DFT results

At the r2SCAN level, the Ti_Cu + B_i defect complex in Cu (space group Fm-3m, No. 225) (supercell of 108 sites, pair distance 2.14 Å, 4 shared host neighbours, B with 5 neighbouring Cu) (remark: not checked against measurements; the lone B has another site of nearly the same energy) shows a binding energy of the complex (positive if association is favoured) of 0.123 eV.